[HSE06] (10-10)-oriented Mg3Y3Rh2Zn surface (P-62m), 12.8 Å slab: calculated band gap Eg = 0.00 eV
[rMS-RPBEl] (100)-oriented MgTiIrPt surface (I-4m2), 6.2 Å slab: calculated band gap Eg = 0.00 eV